DFT results

According to optB88-vdW, PdTe (space group Fm-3m) (+0.5% biaxial strain in the (001) plane) (remark: without LO-TO splitting) has a top zone-centre optical mode of 136 cm⁻¹.
According to GGA-PBEsol, N1 P1 Ti3 (space group #140) (remark: without LO-TO splitting) has a top zone-centre optical mode of 681 cm⁻¹.